First-principles data

With GGA-PBEsol, we obtain for a neutral H interstitial in H6Cu3NiO6Cl2 [R-3m] (36-atom cell) a density of states N(E) averaged over approximately E_F ± 0.4 eV of 0.263 states/eV per atom, a spin polarization P close to the Fermi level of 1.64 % and a maximum local spin moment of 1.466 μ_B.